Q: What does DFT-r2SCAN give for the TiTa2O4N2(100) surface [No. 2]?
A: The surface formation energy is 1.47 J/m2.

Q: What does DFT-r2SCAN give for Sr2CaOs9Pt3Sb36 [No. 147] (temperature: 300)?
A: The 4-phonon to total scattering rate ratio τ_4ph⁻¹/τ_tot⁻¹ for heat-carrying modes at 300 K (r2SCAN) is 22 % and the phonon mean free path at 50% cumulative lattice thermal conductivity at 300 K (BTE, r2SCAN) is 6.6 nm.

Task: estimate the the bands' velocities (r2SCAN, with PBEsol's spin-orbit correction) result for TiBi4 [No. 124].
Answer: plasma frequency ωp (r²SCAN, with any spin-orbit correction) 2.92 eV

Q: What does DFT-PBEsol give for Nb3InN [No. 221]?
A: The enthalpy of formation is -0.52 eV/atom.